Simulation summary

Crystal; System; Theory; Remark; Result
silicon-rich amorphous SiN:H network in which H makes up 13% of the atoms (Si52N56H16 cell); one Ar atom, at one cell's bottleneck, in a ring of 6 Si and 5 N atoms, centred 0.92 Å from the nearest atom of the undisturbed glass, closest contact Ar to N 2.52 Å; transition-state theory on r2SCAN+rVV10; "not checked against measurements; the glass is a bond-switching model; bonds of the glass change; uncertain by an order of magnitude or more; a real film may be far more permeable"; "log10(P in mol/m/s/Pa) for the given cell, dilute-gas regime, 25 °C -112.5; log10(P in mol/m/s/Pa) for the given cell, dilute-gas regime, 200 °C -76.2; log10(P in mol/m/s/Pa) for the given cell, dilute-gas regime, 400 °C -57.9"
amorphous phase of As2Se3; one N2 molecule, at the bottleneck of one simulation cell, centered 2.19 Å from the nearest atom of the unperturbed glass, shortest guest–host contact N···As 2.99 Å; transition-state theory on r2SCAN+rVV10; "not checked against measurements; a learned potential made the glass; what the saddle joins is unconfirmed; the barrier is only a lower bound for its path; uncertain by an order of magnitude or more; a real film may be far more permeable"; "log10(P in mol/m/s/Pa) for the given cell, dilute-gas regime, 25 °C -31.4; log10(P in mol/m/s/Pa) for the given cell, dilute-gas regime, 200 °C -25.2; log10(P in mol/m/s/Pa) for the given cell, dilute-gas regime, 400 °C -21.9"
amorphous phase of GeO2; one He atom; transition-state theory on r2SCAN+rVV10; "not checked against measurements; a learned potential made the glass; uncertain by an order of magnitude or more; a real film may be far more permeable"; "log10 permeability in mol/(m s Pa) at 25 °C (dilute-gas limit, median of 5 cells) -16.3; log10 permeability in mol/(m s Pa) at 200 °C (dilute-gas limit, median of 5 cells) -15.1; log10 permeability in mol/(m s Pa) at 400 °C (dilute-gas limit, median of 5 cells) -14.4"
amorphous GeSe2; one CO2 molecule; transition-state theory on r2SCAN+rVV10; "not checked against measurements; a learned potential made the glass; uncertain by an order of magnitude or more; a real film may be far more permeable; in some cells counted from a lower form of the glass, or the top is approximate, as no saddle converged"; "log10 permeability in mol/(m s Pa) at 200 °C (dilute-gas limit, median of 5 cells) -20.1; log10 permeability in mol/(m s Pa) at 400 °C (dilute-gas limit, median of 5 cells) -18.6"
amorphous phase of GeS2; one HF molecule, at the bottleneck of one simulation cell, centered 3.3 Å from the nearest atom of the unperturbed glass, shortest guest–host contact H···S 2.70 Å; transition-state theory on r2SCAN+rVV10; "not checked against measurements; a learned potential made the glass; uncertain by an order of magnitude or more; a real film may be far more permeable"; "log10(P in mol/m/s/Pa) for the given cell, dilute-gas regime, 200 °C -9.9; log10(P in mol/m/s/Pa) for the given cell, dilute-gas regime, 400 °C -10.6"